{"compound": "monoclinic hafnium(IV) oxide", "system": "Ti_i, charge +4", "method": "r2SCAN", "remark": "such values missed their lab check", "initial-state O 1s binding-energy shift from the perfect crystal (one atom 1.8 Å from the defect's centre) [eV]": 2.31, "initial-state O 1s binding-energy shift from the perfect crystal (one atom 1.9 Å from the defect's centre, the 3rd highest in value of 3 sorts there) [eV]": 1.78, "initial-state O 1s binding-energy shift from the perfect crystal (one atom 1.9 Å from the defect's centre, the 2nd highest in value of 3 sorts there) [eV]": 1.85, "initial-state O 1s binding-energy shift from the perfect crystal (one atom 1.9 Å from the defect's centre, the highest in value of 3 sorts there) [eV]": 2.07, "initial-state O 1s binding-energy shift from the perfect crystal (one atom 2.0 Å from the defect's centre) [eV]": 1.62, "initial-state O 1s binding-energy shift from the perfect crystal (one atom 2.9 Å from the defect's centre) [eV]": 0.84}
{"compound": "low quartz (silicon(IV) oxide)", "system": "Mg_Si-Mg_Si, charge 0", "method": "r2SCAN", "remark": "such values missed their lab check", "initial-state O 1s binding-energy shift from the perfect crystal (one atom 2.0 Å from the defect's centre) [eV]": -1.10, "initial-state O 1s binding-energy shift from the perfect crystal (one atom 2.1 Å from the defect's centre, the lower in value of 2 sorts there) [eV]": -1.01, "initial-state O 1s binding-energy shift from the perfect crystal (one atom 2.1 Å from the defect's centre, the higher in value of 2 sorts there) [eV]": 2.04, "initial-state O 1s binding-energy shift from the perfect crystal (one atom 2.5 Å from the defect's centre, the lower in value of 2 sorts there) [eV]": -2.36, "initial-state O 1s binding-energy shift from the perfect crystal (one atom 2.5 Å from the defect's centre, the higher in value of 2 sorts there) [eV]": 4.12, "initial-state O 1s binding-energy shift from the perfect crystal (one atom 2.7 Å from the defect's centre) [eV]": -2.14}
{"compound": "bixbyite diindium trioxide", "system": "O_i-O_i, charge 0", "method": "r2SCAN", "remark": "such values missed their lab check", "initial-state O 1s binding-energy shift from the perfect crystal (one atom 4.0 Å from the defect's centre, the higher in value of 2 sorts there) [eV]": 0.21, "initial-state O 1s binding-energy shift from the perfect crystal (one atom 4.1 Å from the defect's centre) [eV]": -0.05}
{"compound": "m-zirconium(IV) oxide", "system": "Vac_O-Si_Zr, charge +2, on the O site with 4 Zr at 2.15 to 2.27 Å and the O site with 3 Zr at 2.05 to 2.16 Å", "method": "r2SCAN", "remark": "such values missed their lab check", "initial-state O 1s binding-energy shift from the perfect crystal (one atom 3.1 Å from the defect's centre, the lower in value of 2 sorts there) [eV]": 0.31, "initial-state O 1s binding-energy shift from the perfect crystal (one atom 3.1 Å from the defect's centre, the higher in value of 2 sorts there) [eV]": 0.48, "initial-state O 1s binding-energy shift from the perfect crystal (one atom 3.5 Å from the defect's centre, the lower in value of 2 sorts there) [eV]": 0.39, "initial-state O 1s binding-energy shift from the perfect crystal (mean over 2 atoms 3.5 Å from the defect's centre, the higher in value of 2 sorts there) [eV]": 0.51, "initial-state O 1s binding-energy shift from the perfect crystal (one atom 4.8 Å from the defect's centre) [eV]": 0.73}
{"compound": "hafnium zirconate (HfZrO4)", "space_group": "Pc", "system": "Mg_Hf, polar orthorhombic phase, Hf and Zr in alternate (001) planes, charge -2", "method": "r2SCAN", "remark": "such values missed their lab check", "initial-state O 1s binding-energy shift from the perfect crystal (mean over 2 atoms 2.1 Å from the defect's centre, the lower in value of 2 sorts there) [eV]": -0.72, "initial-state O 1s binding-energy shift from the perfect crystal (one atom 2.1 Å from the defect's centre, the higher in value of 2 sorts there) [eV]": -0.66, "initial-state O 1s binding-energy shift from the perfect crystal (mean over 2 atoms 2.2 Å from the defect's centre) [eV]": -0.63, "initial-state O 1s binding-energy shift from the perfect crystal (one atom 2.3 Å from the defect's centre) [eV]": -0.78, "initial-state O 1s binding-energy shift from the perfect crystal (one atom 2.5 Å from the defect's centre) [eV]": -0.66, "initial-state O 1s binding-energy shift from the perfect crystal (one atom 3.2 Å from the defect's centre) [eV]": -0.27}
{"compound": "α-Al2O3", "space_group": "R-3c", "system": "N on O's site next to N on O's site, charge 0", "method": "r2SCAN", "remark": "such values missed their lab check", "initial-state O 1s binding-energy shift from the perfect crystal (one atom 2.4 Å from the defect's centre) [eV]": -0.59, "initial-state O 1s binding-energy shift from the perfect crystal (mean over 2 atoms 2.5 Å from the defect's centre) [eV]": -0.28, "initial-state O 1s binding-energy shift from the perfect crystal (one atom 2.6 Å from the defect's centre) [eV]": -0.19, "initial-state O 1s binding-energy shift from the perfect crystal (one atom 3.0 Å from the defect's centre) [eV]": 0.14, "initial-state O 1s binding-energy shift from the perfect crystal (one atom 3.2 Å from the defect's centre) [eV]": -0.11, "initial-state O 1s binding-energy shift from the perfect crystal (one atom 3.5 Å from the defect's centre) [eV]": 0.11}